First-principles data

At the r2SCAN+rVV10 level, KAuPaTe3 (space group #63) shows an electrons per atom (filled shells, K 3p) of 6.0, a band centre from the valence band top (filled shells, K 3p) of -14.68 eV, an electrons per atom (filled shells, Au 5d) of 9.7, a band centre from the valence band top (filled shells, Au 5d) of -4.52 eV, an electrons per atom (filled shells, Pa 6d) of 2.6 and an electrons per atom (filled shells, Pa 5f) of 1.9.
At the r2SCAN level, Zr2CoCuZn (space group P21/m) shows an electrons per atom (filled shells, Zn 3d) of 9.9 and a band centre from the Fermi level (filled shells, Zn 3d) of -7.33 eV.